Computed values

amorphous SiO2 with 4.1 OH/nm², band of the Si-I stretch of I bonded to Si (mixed with the skeletal bend at SiH2 bonded to I and O; one mode per cell) at the reacting site after the step O-H* + SiH2I2 → O-SiH2I* + HI, simulation cell of 1.5 nm²
functional: r2SCAN+rVV10
remark: one small patch, and a learned potential made the glass; the product may have lower forms; less sure, as it couples to atoms that were held
share of the assigned vibration in the band: 71 %

otherwise H-covered Si(001)-2×1, band of the rock of GeH3 bonded to Si (mixed with the rock of GeH3 bonded to Ge; motion of the slab's own bonds; 2 modes per cell) at the reacting site after the step Ge2H6(g) → GeH3* + GeH3* (at the two atoms of one dimer (bare Si and bare Ge)), 2.4 nm² cell
functional: r2SCAN+rVV10
remark: the product may have lower forms
share of the assigned vibration in the band: 62 %

amorphous HfO2 with 6.7 OH/nm², band of the symmetric Hf-O stretch of OH bonded to two Hf (mixed with the Hf-O stretch of OH bonded to Hf; one mode per cell) at the reacting site before the step O-H* + MoO2Cl2 → O-MoO2Cl* + HCl, simulation cell of 1.2 nm²
functional: r2SCAN+rVV10
remark: one small patch, and a learned potential made the glass; less sure, as it couples to atoms that were held
share of the assigned vibration in the band: 50 %

β-Si3N4(0001) with 6.0 NH2 and 6.0 NH per nm², band of the Ru-C stretch of CH bonded to two C and Ru (mixed with the Ru-C stretch of C bonded to three C and Ru; one mode per cell) at the reacting site after the step N-H* + Ru(EtCp)(dmpd) → N-Ru(EtCp)* + Hdmpd (dmpd = 2,4-dimethylpentadienyl), 1.5 nm² cell
functional: r2SCAN+rVV10
remark: the product may have lower forms; less sure, as it couples to atoms that were held
share of the assigned vibration in the band: 41 %